DFT results

H–Si(110) (one Si–H bond per surface Si), gain peak (mostly the symmetric C-H stretch of CH3 bonded to Si) in the infrared difference spectrum (after less before, reacting groups only, field normal to the surface, 20 cm-1 line width) of the step Si-H* + SiMe3(NMe2) → Si-SiMe3* + HNMe2, 1.3 nm² cell / r2SCAN+rVV10 (remark: not checked against measurements; this method's intensities are noisy on Si and Ge, and weak ones by twofold or more; the product may have lower forms) / gain in integrated IR intensity per cell, taken as that of one line of matching height: 11 km/mol
SiO<sub>2</sub>(101) (α-cristobalite, 4.9 single silanols/nm²), gain peak (mostly the bend of OH bonded to Si) in the infrared difference spectrum (after less before, reacting groups only, field normal to the surface, 20 cm-1 line width) of the step O-H* + SiMe2(NMe2)2 → O-SiMe(NMe2)2* + CH4, 1.6 nm² cell / r2SCAN+rVV10 (remark: not checked against measurements; the product may have lower forms) / gain in integrated IR intensity per cell, taken as that of one line of matching height: 55 km/mol